transition-state theory on optB88-vdW//r²SCAN+rVV10 gives bis(acetylacetonato)dicarbonylruthenium adsorbed on a full inhibitor layer of aniline (bound by aniline → C6H6N* + ½ H2; 5.4 per nm²), less one molecule per cell, on clean (111) surface of copper (1.48 nm² cell, gas at 10 Pa) (remark: not checked against measurements; with estimated vibrations) a log10 of the fractional coverage of physisorbed or chemisorbed intact molecules in equilibrium with the gas at 250 °C, not counting reactions of -8.2. transition-state theory on r²SCAN+rVV10 predicts that (cyclopentadienyl)tris(dimethylamido)zirconium adsorbed on a full inhibitor layer of aniline (bound by aniline → C6H6N* + ½ H2; 2.7 per nm²), less one molecule per cell, on clean (110) surface of tungsten (1.48 nm² cell, gas at 10 Pa) (remark: not checked against measurements; with estimated vibrations) has a log10 of the fractional coverage of physisorbed or chemisorbed intact molecules in equilibrium with the gas at 250 °C, not counting reactions of -2.2. transition-state theory on r²SCAN+rVV10 gives bis(ethylcyclopentadienyl)ruthenium adsorbed on a full inhibitor layer of (dimethylamino)trimethylsilane (bound by SiMe3(NMe2) → SiC3H9* + C2H6N*; 0.8 per nm²) on bare amorphous HfO2 substrate (1.19 nm² cell, gas at 10 Pa) (remark: not checked against measurements; one patch of a glass that a learned potential made; with estimated vibrations) a log10 of the fractional coverage of physisorbed or chemisorbed intact molecules in equilibrium with the gas at 250 °C, not counting reactions of -4.3. transition-state theory on HSE06-D3(BJ)//r²SCAN+rVV10 gives H2O adsorbed on a full inhibitor layer of 1,2,4-triazole (bound by triazole + NH2* → C2H2N3* + NH3; 3.4 per nm²) on amorphous Si3N4 with 4.3 NH2 and 4.3 NH per 100 Å² of surface (1.16 nm² cell, gas at 10 Pa) (remark: r2SCAN+rVV10 missed its lab check on layers' densities and losses; one patch of a glass that a learned potential made; the slab has a lower form) a log10 of the fractional coverage of physisorbed or chemisorbed intact molecules in equilibrium with the gas at 250 °C, not counting reactions of -6.3. transition-state theory on optB88-vdW//r²SCAN+rVV10 gives dicarbonyl(cyclopentadienyl)cobalt adsorbed on a full inhibitor layer of acetic acid (bound by AcOH + OH* → C2H3O2* + H2O; 0.7 per nm²) on methylated amorphous SiO2 with 2.8 × 10¹⁴ Si-CH3/cm² and 1.4 × 10¹⁴ OH/cm² (SiOCH model) (1.45 nm² cell, gas at 10 Pa) (remark: not checked against measurements; one patch of a glass that a learned potential made; the slab may have a lower form; with estimated vibrations) a log10 of the fractional coverage of physisorbed or chemisorbed intact molecules in equilibrium with the gas at 250 °C, not counting reactions of -5.1. transition-state theory on optB88-vdW//r²SCAN+rVV10 predicts that tricarbonyl(trimethylenemethane)ruthenium adsorbed on a full inhibitor layer of butanal (bound by butanal → C4H7O* + ½ H2; 5.4 per nm²) on clean (111) surface of platinum (1.67 nm² cell, gas at 10 Pa) (remark: not checked against measurements; the reference layer relaxed to a lower form; with estimated vibrations) has a log10 of the fractional coverage of physisorbed or chemisorbed intact molecules in equilibrium with the gas at 250 °C, not counting reactions of -9.4. transition-state theory on rev-vdW-DF2//r²SCAN+rVV10 gives MoCl5 adsorbed on a full inhibitor layer of (dimethylamino)dimethyl(octyl)silane (bound by SiMe2(nOct)(NMe2) → SiC12H28N* + ½ H2; 2.6 per nm²), less one molecule per cell, on bare Mo(110) (1.54 nm² cell, gas at 10 Pa) (remark: not checked against measurements; the inhibitors move aside, over an unknown barrier; with estimated vibrations) a log10 of the fractional coverage of physisorbed or chemisorbed intact molecules in equilibrium with the gas at 400 °C, not counting reactions of 0.0. transition-state theory on HSE06-D3(BJ)//r²SCAN+rVV10 gives H2 adsorbed on amorphous Al2O3 (7.2 OH per nm²) after chemisorption of Mo(PhEt)2 as O-Mo(PhEt)(PhEt·H)* at O-H* sites, with no ligand released (2.22 nm² cell, gas at 10 Pa) (remark: not checked against measurements; one patch of a glass that a learned potential made; the slab has a lower form) a log10 of the fractional coverage of physisorbed or chemisorbed intact molecules in equilibrium with the gas at 250 °C, not counting reactions of -7.3. transition-state theory on optB88-vdW//r²SCAN+rVV10 predicts that TiBr4 adsorbed on a full inhibitor layer of butanethiol (bound by BuSH → C4H9S* + ½ H2; 5.7 per nm²), less one molecule per cell, on clean (0001) surface of ruthenium (1.57 nm² cell, gas at 10 Pa) (remark: not checked against measurements; it binds more strongly between the inhibitors; the adsorbed precursor is ionized, so this holds only at about one per cell; with estimated vibrations) has a log10 of the fractional coverage of physisorbed or chemisorbed intact molecules in equilibrium with the gas at 400 °C, not counting reactions of -5.6. transition-state theory on HSE06-D3(BJ)//r²SCAN+rVV10 gives H2 adsorbed on amorphous Ta2O5 with 4.7 OH per nm², carrying the product of O-H* + Mo(PhEt)2 → O-Mo(PhEt)(PhEt·H)* (1.27 nm² cell, gas at 10 Pa) (remark: not checked against measurements; includes a rearrangement of the surface; one patch of a glass that a learned potential made; the precursor's own reaction is doubtful; the slab has a lower form) a log10 of the fractional coverage of physisorbed or chemisorbed intact molecules in equilibrium with the gas at 250 °C, not counting reactions of -6.7. transition-state theory on rev-vdW-DF2//r²SCAN+rVV10 gives tricarbonyl(1,3-cyclohexadiene)ruthenium adsorbed on a full inhibitor layer of aniline (bound by aniline → C6H6N* + ½ H2; 4.5 per nm²) on clean TiN(100) (1.78 nm² cell, gas at 10 Pa) (remark: not checked against measurements; with estimated vibrations) a log10 of the fractional coverage of physisorbed or chemisorbed intact molecules in equilibrium with the gas at 250 °C, not counting reactions of -10.9. transition-state theory on rev-vdW-DF2//r²SCAN+rVV10 gives tetrakis(dimethylamido)hafnium adsorbed on a full inhibitor layer of (dimethylamino)trimethylsilane (bound by SiMe3(NMe2) → SiC4H12N* + CH3*; 1.1 per nm²) on W-terminated WC(0001), bare (0.88 nm² cell, gas at 10 Pa) (remark: not checked against measurements; with estimated vibrations) a log10 of the fractional coverage of physisorbed or chemisorbed intact molecules in equilibrium with the gas at 250 °C, not counting reactions of -7.6. transition-state theory on r²SCAN+rVV10 predicts that MoCl5 adsorbed on hydroxyl-covered wurtzite ZnO(0001) (bridging OH coverage 5.6 nm⁻²) (1.08 nm² cell, gas at 10 Pa) (remark: not checked against measurements; includes a rearrangement of the surface; the polar slab has an unscreened field) has a log10 of the fractional coverage of physisorbed or chemisorbed intact molecules in equilibrium with the gas at 250 °C, not counting reactions of 0.0. transition-state theory on r²SCAN+rVV10 predicts that tetrakis(dimethylamido)hafnium adsorbed on a full inhibitor layer of butanal (bound by butanal → C4H7O* + ½ H2; 6.1 per nm²), less one molecule per cell, on clean (0001) surface of cobalt (1.47 nm² cell, gas at 10 Pa) (remark: not checked against measurements; the reference layer relaxed to a lower form; with estimated vibrations) has a log10 of the fractional coverage of physisorbed or chemisorbed intact molecules in equilibrium with the gas at 250 °C, not counting reactions of -10.8. transition-state theory on rev-vdW-DF2//r²SCAN+rVV10 predicts that MoO2Cl2 adsorbed on a full inhibitor layer of butylphosphonic acid (bound by BuPO3H2 → PC4H10O3* + H*; 2.8 per nm²), less one molecule per cell, on wurtzite CoO(0001) with 5.7 bridging OH per nm² (a model of native cobalt oxide) (1.40 nm² cell, gas at 10 Pa) (remark: not checked against measurements; this method nearly closes the oxide's gap; with estimated vibrations) has a log10 of the fractional coverage of physisorbed or chemisorbed intact molecules in equilibrium with the gas at 400 °C, not counting reactions of -0.6. transition-state theory on r²SCAN+rVV10 predicts that tricarbonyl(trimethylenemethane)ruthenium adsorbed on a full inhibitor layer of (dimethylamino)trimethylsilane (bound by SiMe3(NMe2) → SiC5H14N* + ½ H2; 2.0 per nm²) on clean (111) surface of rhodium (0.99 nm² cell, gas at 10 Pa) (remark: not checked against measurements; r2SCAN+rVV10's magnetism here may be an artefact; with estimated vibrations) has a log10 of the fractional coverage of physisorbed or chemisorbed intact molecules in equilibrium with the gas at 250 °C, not counting reactions of -6.8. transition-state theory on optB88-vdW//r²SCAN+rVV10 gives MoF6 adsorbed on clean (111) surface of iridium (1.02 nm² cell, gas at 10 Pa) (remark: not checked against measurements; the adsorbed molecule has a nearly broken bond) a log10 of the fractional coverage of physisorbed or chemisorbed intact molecules in equilibrium with the gas at 250 °C, not counting reactions of -9.3. transition-state theory on rev-vdW-DF2//r²SCAN+rVV10 predicts that tricarbonyl(2,3-dimethylbutadiene)ruthenium adsorbed on hydroxylated h-La2O3(0001) with 10.0 OH nm⁻² (1.20 nm² cell, gas at 10 Pa) (remark: not checked against measurements; the slab has a lower form; the surface has many forms, and lower ones may exist) has a log10 of the fractional coverage of physisorbed or chemisorbed intact molecules in equilibrium with the gas at 250 °C, not counting reactions of -8.7. transition-state theory on ωB97M-V//r²SCAN+rVV10 predicts that HfCl4 adsorbed on a full inhibitor layer of ethanol (bound by EtOH + OH* → C2H5O* + H2O; 3.4 per nm²) on a-MoO3 surface (4.1 OH nm⁻²) representing the native oxide of molybdenum (1.46 nm² cell, gas at 10 Pa) (remark: not checked against measurements; its electronic state is in doubt; one patch of a glass that a learned potential made; with estimated vibrations) has a log10 of the fractional coverage of physisorbed or chemisorbed intact molecules in equilibrium with the gas at 250 °C, not counting reactions of -0.1. transition-state theory on r²SCAN+rVV10 predicts that (cyclopentadienyl)tris(dimethylamido)hafnium adsorbed on 4H-SiC(0001), with one OH on each top Si atom (0.98 nm² cell, gas at 10 Pa) (remark: not checked against measurements; on the hexagonally stacked one of this polytype's two terraces) has a log10 of the fractional coverage of physisorbed or chemisorbed intact molecules in equilibrium with the gas at 250 °C, not counting reactions of -8.7. transition-state theory on r²SCAN+rVV10 predicts that H2 adsorbed on disordered RuO2 layer on Ru(0001), with 3.8 OH per nm² (a model of ruthenium's native oxide), carrying the product of MoCl5 → MoCl4* + Cl* (1.57 nm² cell, gas at 10 Pa) (remark: not checked against measurements; a structure isn't fully relaxed; one patch of a glass that a learned potential made; the precursor's own reaction is doubtful) has a log10 of the fractional coverage of physisorbed or chemisorbed intact molecules in equilibrium with the gas at 250 °C, not counting reactions of -7.6. transition-state theory on rev-vdW-DF2//r²SCAN+rVV10 gives bis(ethylbenzene)molybdenum adsorbed on a-Si2N2O with NH2, OH and NH surface densities of 1.7, 3.4 and 3.4 nm⁻² (1.18 nm² cell, gas at 10 Pa) (remark: not checked against measurements; one patch of a glass that a learned potential made; the slab has a lower form) a log10 of the fractional coverage of physisorbed or chemisorbed intact molecules in equilibrium with the gas at 250 °C, not counting reactions of -7.3. transition-state theory on r²SCAN+rVV10 predicts that H2 adsorbed on amorphous WO3 with 4.1 OH per nm² (a model of tungsten's native oxide), carrying the product of O-H* + Ru(EtCp)(NC4H4) → O-Ru(EtCp)* + pyrrole (1.46 nm² cell, gas at 10 Pa) (remark: not checked against measurements; includes a rearrangement of the surface; one patch of a glass that a learned potential made; the reference surface relaxed to a lower form) has a log10 of the fractional coverage of physisorbed or chemisorbed intact molecules in equilibrium with the gas at 250 °C, not counting reactions of -6.6. transition-state theory on HSE06-D3(BJ)//r²SCAN+rVV10 predicts that bis(ethylcyclopentadienyl)ruthenium adsorbed on a full inhibitor layer of (dimethylamino)trimethylsilane (bound by SiMe3(NMe2) + H* → SiC3H9* + C2H7N; 2.3 per nm²) on hydroxylated rutile SnO2(110), with 4.7 terminal OH and 4.7 bridging OH per nm² (1.29 nm² cell, gas at 10 Pa) (remark: not checked against measurements; sensitive to the slab's thickness; with estimated vibrations) has a log10 of the fractional coverage of physisorbed or chemisorbed intact molecules in equilibrium with the gas at 250 °C, not counting reactions of -9.8. transition-state theory on optB88-vdW//r²SCAN+rVV10 predicts that bis(ethylcyclopentadienyl)ruthenium adsorbed on a full inhibitor layer of (dimethylamino)trimethylsilane (bound by SiMe3(NMe2) + H* → SiC3H9* + C2H7N; 3.3 per nm²) on Si0.5Ge0.5(100), with OH on each dimer's Si and H on its Ge, on alternate sides of the row (1.22 nm² cell, gas at 10 Pa) (remark: not checked against measurements; one random arrangement of the alloy; with estimated vibrations) has a log10 of the fractional coverage of physisorbed or chemisorbed intact molecules in equilibrium with the gas at 250 °C, not counting reactions of -7.9.